Calculated properties

## Na2NiH6 in Fm-3m
r2SCAN results
theoretical density: 2.12 g/cm^3
E_hull (compound itself excluded from the hull): -23 meV atom⁻¹
cohesive energy E_c: 2.56 eV atom⁻¹

## Bi2SnO4 in P42/mbc
r2SCAN+rVV10 results
theoretical density: 8.70 g/cm^3
E_hull (compound itself excluded from the hull): 304 meV atom⁻¹
cohesive energy E_c: 4.05 eV atom⁻¹
D(E_F): 0.40 per eV per atom

## 2H-CuFeO2 in P63/mmc
r2SCAN+U results
theoretical density: 5.50 g/cm^3
E_hull (compound itself excluded from the hull): 12 meV atom⁻¹
measured: CuFeO2 (delafossite, R-3m): density = 5.41 g/cm³

## In2TeSe5 in P1
r2SCAN+rVV10 results
theoretical density: 5.32 g/cm^3
E_hull (compound itself excluded from the hull): 67 meV atom⁻¹
cohesive energy E_c: 3.02 eV atom⁻¹